Q: What does optB88-vdW//rev-vdW-DF2 give for the reaction Si2H6* + I* → SiH3SiH2* + HI* on Si-terminated TiSi(210) (axes b < c < a) (remark: the same calculation in rev-vdW-DF2 missed its lab check; an adsorbate has partly split; the barrier may be far too high, as the path may not begin at the reactant's lowest pose; only an estimate, as no saddle converged)?
A: The ETS − EIS, with the reactants adsorbed separately as the initial state is 2.03 eV.

Task: estimate the PBE0-D3(BJ) result for the gas-phase reaction Nb(NtBu)H3 → Nb(NtBu)H2 + H (remark: not checked against measurements).
Answer: reaction enthalpy for bond cleavage at 298 K 287.4 kJ mol⁻¹ and entropy of reaction at 298 K and 1 bar 127 J/(mol K)

Task: estimate the r2SCAN with half a core hole result for an O atom (neighbours Ga at 1.91 Å (which has 4 O), Ga at 1.96 Å (5 O), Ga at 1.97 Å (3 O), In at 2.47 Å (6 O); 3.25 Å from the defect) at an O vacancy (charge 0; the missing O was bonded to 1 Ga and 3 Zn; nearest metals Ga at 1.5 Å, Zn at 1.5 Å, Zn at 2.6 Å, Zn at 2.7 Å and Ga at 3.6 Å) in amorphous InGaZnO4 (1 eV broadening, energy scale calibrated to ZnO's measured peak) (remark: not checked against measurements; a learned potential made the glass).
Answer: O K-edge σ_abs at peak 1 of 3 1.00 Mb, σ_peak (O K-edge, 2nd of 3 peaks) 1.11 Mb and O K-edge XAS peak height (absolute cross section, 3rd of 3 peaks) 0.98 Mb

Q: What does PBEsol give for wurtzite AlN co-doped with In (4.17% of cation sites) and La (4.17% of cation sites) (no applied stress, one SQS realization with cell contents Al44In2La2N48) (remark: the same calculation in r2SCAN+rVV10 missed its lab check)?
A: The high-frequency relative permittivity ε∞ perpendicular to c is 4.94 and the ε∞ parallel to c is 5.12.

Q: What does r2SCAN give for W on B's site in zinc-blende BP [F-43m] (remark: the spin is unsure)?
A: The unpaired-electron count n_unp at a net charge of +1 is 2, the unpaired-electron count n_unp at a net charge of 0 is 1, the unpaired-electron count n_unp at a net charge of -1 is 0.0, the local magnetic moment on the W atom in charge state +1, within its PAW sphere is 1.48 μB and the local magnetic moment on the W atom in charge state 0, within its PAW sphere is 0.72 μB.

Task: estimate the r2SCAN+rVV10//rev-vdW-DF2 result for the reaction RhCp(CO)2* → Rh(cyclo[CCHCHCHCH])(CO)2* + H* on Rh(111) precovered with 5.7 CO per nm² (periodic surface cell of 1.57 square nanometres) (remark: the same calculation in rev-vdW-DF2 missed its lab check on clean surfaces' barriers; the barrier may be too high, as the path starts above the reactants' lowest state; the slab's lower magnetic state isn't used; the clean surface's value is doubtful; the clean surface's cell may differ in width).
Answer: TS energy shift, covered minus clean surface, gas-referenced 0.00 eV

Q: What does PBE0-D3(BJ) give for the gas-phase reaction Ba(guan)2 → Ba(guan) + guan (guan: N,N'-diisopropyl-2-dimethylamidoguanidinato) (remark: not checked against measurements)?
A: The reaction enthalpy for bond cleavage at 298 K is 366.5 kJ mol⁻¹ and the entropy of reaction at 298 K and 1 bar is 209 J/(mol K).

Task: estimate the r2SCAN on HSE06 geometries result for a vacancy on the Si sublattice (V_{Si}) in 4H-SiC (4H polytype, charge -1, spin 3/2, on the hexagonal site of Si, about C3v symmetry, nucleus: C with 3 Si at 1.83 Å, with the most spin, mean of 4 alike) (remark: in a test radical the isotropic part was over 25% off the all-electron value).
Answer: isotropic ¹³C hyperfine coupling constant 58.0 MHz and ¹³C anisotropic hyperfine parameter b (A∥ = a + 2b) 17.9 MHz

Task: estimate the harmonic transition-state theory on RPBE//rev-vdW-DF2 result for the reaction Hf(NH)Cl* → Hf(HCl)N* on Hf/N-terminated HfN(100) (remark: the program warned about an electronic state; probably too high; no saddle, and the path may rise further; a reactant or product has no intact minimum).
Answer: log10 of the rate constant of the forward reaction in s⁻¹ at 200 °C -16.6, log10 of the rate constant of the forward reaction in s⁻¹ at 300 °C -11.2 and log10 of the rate constant of the forward reaction in s⁻¹ at 400 °C -7.3

Task: estimate the HSE06-D3(BJ)//r2SCAN+rVV10 result for the etch step CF4(g) → CF2 (on 1 O) + 2 F (each on 1 Al) (CF4 breaking its C-F bond) on clean α-Al2O3(0001) surface (in-plane supercell area: 1.37 nm2) (remark: not checked against measurements).
Answer: binding energy of the reactant on the surface before reaction (negative if bound) -0.34 eV and energy change from the separated reactants to the product -2.23 eV

Task: estimate the ωB97M-V/C-PCM//B3LYP-D4 result for the aqueous cleavage of the Si-C bond of SiF-CH2 at a corner of the cage Si4(CH2)6, whose other corners bear H (a cluster model of SiC) by HF (3 extra explicit H2O, [etchant] = 1 M, associative pathway) (remark: this method missed its lab check; in ωB97M-V/SMD it lies below a neighboring minimum, so is no barrier from that side; a structure keeps a stray imaginary mode).
Answer: G(TS1) − ΣG(isolated reactants) at 25 °C (Si–F bond formation and 2 H transfers) 138.7 kJ mol⁻¹

Task: estimate the HISS result for an O vacancy near the interface of amorphous Al2O3 on amorphous SiO2 (1.2 Å into the amorphous Al2O3 from interface 1, at a site bonded to 3 Al, Fermi level at the VBM of amorphous Al2O3, against O2 molecules) (remark: one site in one model; a nearby site is lower; a lower state of another sort isn't counted; includes a wider rearrangement of the stack; a lower structure may be missing; not checked against measurements).
Answer: formation energy of the defect with charge q = +2 -1.56 eV

Task: estimate the r2SCAN+rVV10 result for wurtzite AlN doped with 33.3% In on the cation sites ((0001)-oriented film at -2% epitaxial strain, biaxial, one Al32In16N48 special quasirandom structure, uniform switching through the hexagonal layered (h-BN-type) phase) (remark: not checked against measurements).
Answer: transition-state energy for polarization switching, relative to the initial polar state 654.6 meV per formula unit, end-point energy difference of the switching path (final minus initial) at fixed dopant arrangement -0.2 meV per formula unit and Ps = ΔP/2 along the c axis 135.1 μC/cm2

Task: estimate the r2SCAN-D4//ωB97X-D3(BJ) result for the gas-phase dissociative ionization e⁻ + TaOCl2 → TaOCl⁺ + Cl + 2 e⁻ (remark: not checked against measurements).
Answer: thermochemical threshold Eth(0 K) 13.23 eV

Task: estimate the harmonic transition-state theory on rev-vdW-DF2 result for the reaction CH3C(O)NCH* → CH3C(O)NC* + H* on Cu(111) (remark: this method missed its lab check on barriers).
Answer: log10 of the rate constant of the forward reaction in s⁻¹ at 200 °C 7.0, log10 of the rate constant of the forward reaction in s⁻¹ at 300 °C 8.3, log10 of the rate constant of the forward reaction in s⁻¹ at 400 °C 9.2 and 300 °C reverse rate constant per site at unit coverages, log10(k/s⁻¹) 7.0

Q: What does PBE0-D3(BJ)//ωB97X-D3(BJ) give for the dissociative attachment process e + ZrH3Cl → Cl + ZrH3⁻ in the gas phase (remark: not checked against measurements; a ground state's spin is unsure)?
A: The thermochemical threshold Eth(0 K) is 4.45 eV.